Computed values

monoclinic O<sub>2</sub>Zr, Ni<sub>Zr</sub>, q = -1, S = 1/2, approximately C1 symmetry / HSE06 / spin population summed over all Ni atoms 1.03 electrons / spin population summed over all O atoms -0.05 electrons / spin population summed over all Zr atoms 0.01 electrons
amorphous HfO2 with 6.7 OH per nm², reaction O-AlCl2* + H2O → O-AlCl(OH)* + HCl (co-reactant's ligand exchange; following O-H* + AlCl3 → O-AlCl2* + HCl; the grafted Al is bonded to one O and one OH of the surface), 1.19 nm² cell / transition-state theory on RPBE//r²SCAN+rVV10 (remark: r2SCAN+rVV10 missed its lab check on barriers; a lower path may exist; one patch of a glass that a learned potential made; the barrier may be largely the molecule's release from another site) / log10 of the barrier-crossing rate in s⁻¹ per vacant site from the gas phase at 100 °C and 1 Torr -6.1 / log10 of the barrier-crossing rate in s⁻¹ per vacant site from the gas phase at 200 °C and 1 Torr -4.3 / log10 of the barrier-crossing rate in s⁻¹ per vacant site from the gas phase at 300 °C and 1 Torr -3.2 / log10 of the barrier-crossing rate in s⁻¹ per vacant site from the gas phase at 400 °C and 1 Torr -2.3
(10-10) α-quartz SiO<sub>2</sub> bearing 7.6 vicinal OH groups per nm², etch step (*O)3Si(OH) + HF(g) + HF(g) → (*O)2SiF(OH) + *OH + HF(g) (HF breaking the Si-O back bond, with a second HF as the proton's relay), in-plane cell area of 1.31 nm² / r²SCAN+rVV10 (remark: not checked against measurements) / E<sub>coads</sub> (both molecules before reaction, negative when bound) -1.18 eV / relative energy of the separated products (separated reactants = 0) 1.32 eV / rxn energy (sep. reactants → sep. products, best site found) -0.46 eV / energy of the adsorbed products relative to the separated reactants 0.51 eV
V-site vacancy on the Si-terminated (10-12) surface of C40 VSi<sub>2</sub>, unreconstructed surface, lowest-energy termination / RPBE (remark: the same calculation in r2SCAN missed its lab check on pure metals' adatoms; its lowest form is Si vacancy plus Si on V's site; a lower path may exist; uses lower magnetic states in which it wasn't relaxed; this ideal face wouldn't be stable in equilibrium) / height of the saddle point above the unreconstructed defect for motion across [010] 2.87 eV
a free-standing (110) film of 6 cation layers cut from tetragonal (P42/nmc) Hf0.5Zr0.5O2, indexed on a 3.6 × 3.6 × 5.2 Å cell, Hf and Zr in alternate planes, with 2 HF taken up on each face per 26 Å² cell / PBEsol on r²SCAN+rVV10 geometries (remark: not checked against measurements; the bare film is only metastable; it may have no barrier to the lower form; only metastable) / binding energy per adsorbed HF relative to the pristine film (negative for favorable binding) -2.322 eV
uncoated rutile-phase SnO<sub>2</sub>(110), ordered monolayer of the amine C8H19N (R-NH2 → RNH2*, R = octyl), areal density 2.33 nm⁻², 1-molecule supercell / rev-vdW-DF2 (remark: this kind of calculation missed its lab check; sensitive to the slab's thickness) / z<sub>max</sub>(molecules) − z<sub>max</sub>(uncoated surface), excluding H atoms 4.8 Å
HfSiO4 (I41/amd), P on Si's site next to Y on Hf's site, charge -1, spin 1/2, about C1 symmetry, nucleus: O with 1 P at 1.58 Å, 1 Hf at 2.24 Å and 1 Y at 2.32 Å, 1.58 Å from the atom with the most spin / HSE06 (remark: this charge is never the stable one) / ¹⁷O Fermi contact term -8.24 MHz / anisotropic ¹⁷O hyperfine coupling constant b (A∥ = a + 2b) -3.29 MHz / eQV_zz/h at the ¹⁷O nucleus -5.64 MHz / asymmetry of the EFG tensor 0.33 / site spin magnetisation (Voronoi-cell integration) 0.017 electrons / s-orbital spin population in the atom's PAW sphere 0.001 electrons
cubic Al<sub>3</sub>InP<sub>4</sub> (No. 215), Ag<sub>In</sub>, ordered compound, μ<sub>i</sub> set to the pure elements / HSE06 (remark: not checked against measurements) / defect formation energy E^f for a mid-gap Fermi level 2.47 eV / stable charge state q at midgap E<sub>F</sub> -1 e / energy of formation for net charge +1 with the electron chemical potential at the VBM 2.74 eV / energy of formation for net charge 0 with the electron chemical potential at the VBM 2.94 eV / energy of formation for net charge -1 with the electron chemical potential at the VBM 3.67 eV / energy of formation for net charge -2 with the electron chemical potential at the VBM 4.89 eV